First-principles data

r2SCAN meta-GGA run on NbRhO4 (space group Cmmm) finished: CIE L* = 62, a* (CIELAB colour) = -2, b* = 0.00, C* value in CIELAB color space = 2
r2SCAN meta-GGA run on AgCa2Si3 (space group Fddd) finished: CIE L* = 71, a* (CIELAB colour) = -1, b* = -4, C* value in CIELAB color space = 4